NbMoW4CN5 in Pm was studied in rev-vdW-DF2, where its DOS near E_F (about ±0.4 eV) equals 0.434 states/eV per atom.
Sn4C3O in Cmmm was studied in optPBE-vdW (remark: doubtful: it includes the strain energy of another functional's geometry), where its formation energy from the elements equals 0.64 eV atom⁻¹.
Within GGA-PBEsol, FeCo3N in Pm-3m (+1.2% uniaxial strain along [110]) is found to have an E_strain of 1.254 meV per atom and a uniaxial normal stress (compression negative) of 3.332 GPa.
Ge2SnS3 in P-3m1 was studied in BEEF-vdW, where its Voigt–Reuss–Hill shear modulus equals 38.25 GPa, its Young's modulus E in the Hill approximation equals 93.10 GPa, its C11 equals 101.4 GPa, its C12 equals 23.90 GPa, its C13 equals 37.14 GPa and its C33 equals 94.37 GPa.
Within r²SCAN, HfNi2Si2 in I4/mmm ([110] axis strained uniaxially by +0.5%) is found to have a unit cell dimension a of 3.731 angstrom, a cell length c of 9.583 angstrom, a crystallographic density D_x of 8.766 g cm⁻³, an average nearest-neighbor distance ⟨d_NN⟩ of 2.370 angstrom, a min. Si–1NN distance of 2.244 angstrom and a longest center-to-vertex distance in the Si coordination polyhedron of 2.295 angstrom.
Ni3Cu2Co2 in C2/m was studied in LDA, where its magnetic moment equals 0.66 μB/atom.
Within vdW-DF3-opt2, Rb2CaMgSb2 in P-4m2 (remark: doubtful: it includes the strain energy of another functional's geometry) is found to have a formation energy from the elements of -0.74 eV atom⁻¹.
PbZn4Se2Te3 in C2/m (pressure: 1.5 GPa) was studied in r²SCAN, where its unit cell dimension a equals 13.33 angstrom, its lattice parameter b equals 3.985 angstrom, its cell length c equals 9.910 angstrom, its crystallographic density D_x equals 7.276 g cm⁻³, its average nearest-neighbor distance ⟨d_NN⟩ equals 2.749 angstrom and its average distance from the Pb site to its 6 nearest neighbors equals 3.013 angstrom.
VNb3Mo3Al in R3 was studied in GGA-PBEsol, where its DOS near E_F (about ±0.2 eV) equals 0.698 states/eV per atom.
Within GW (G₀W₀@HSE06), Au2AlGaSe4 in I222 (fixed Au2AlGaS4 cell) is found to have a calculated min. direct gap of 1.066 eV.
Within GGA-PBEsol, Hg3Mg5S7Se in P3m1 (ε_biax = +1% in the (0001) plane) is found to have a CBM effective mass of 0.13 m0.
Within HISS, Sc5OsPd4 in P4/mmm is found to have a DOS near E_F (about ±0.2 eV) of 0.405 states/eV per atom.
Within GGA-PBEsol, RbCrSe2O8 in P-3 (on the lattice of RbCrS2O8) is found to have a calculated band gap E_g of 1.47 eV.
B2 FeSi ([001] axis strained uniaxially by -0.5%) was studied in LDA, where its DOS near E_F (about ±0.2 eV) equals 0.370 states/eV per atom, its E_strain equals 0.360 meV per atom and its uniaxial normal stress (compression negative) equals -2.224 GPa.
Within LAK, cubic antiperovskite Ca3GeO (pressure: 2 GPa) is found to have a median optical transition energy of 2.389 eV.
Within r²SCAN, tetragonal AgGaS2 is found to have a bulk elastic modulus of 70 GPa. When it is measured, the bulk modulus is 66.8 GPa.